NaLiSe [F-43m] (-2.25% biaxial strain in the (001) plane, other dimensions held) was studied in PBE0@PBE, where its computed smallest direct gap equals 4.191 eV.
LaCoCuSi2 [I-4m2] was studied in r²SCAN (remark: doubtful: it includes the strain energy of another functional's geometry), where its energy of formation equals -0.59 eV/atom.